Calculations on Nb<sub>2</sub>Mo<sub>8</sub>CuPtAl<sub>4</sub> [No. 8] with r2SCAN meta-GGA yield a formation energy from the elements of -0.18 eV atom⁻¹.
Calculations on CsInF<sub>3</sub> [No. 148] with r2SCAN meta-GGA yield a formation energy from the elements of -2.74 eV atom⁻¹.
With MS2, we obtain for TiBr<sub>2</sub>I [No. 40] (remark: doubtful: it includes the strain energy of another functional's geometry) a formation energy from the elements of -1.25 eV atom⁻¹.
With r2SCAN meta-GGA, we obtain for Rh<sub>3</sub>Al<sub>4</sub> [No. 166] a formation energy from the elements of -0.98 eV atom⁻¹.
Calculations on Mg3YScCo2 [C2/m] with HSE06 hybrid DFT yield a formation energy from the elements of 0.04 eV atom⁻¹.
Calculations on SrZrSb<sub>2</sub>O<sub>8</sub> [No. 65] with r2SCAN meta-GGA (remark: doubtful: two programs disagree under PBEsol) yield a formation energy from the elements of -2.30 eV atom⁻¹.
With r2SCAN+SOC, we obtain for Y3LuCu4C4 [I-42m] a formation energy from the elements of -0.32 eV atom⁻¹.
With DFT-LDA, we obtain for HfB<sub>12</sub> [No. 225] a formation energy from the elements of -0.20 eV atom⁻¹.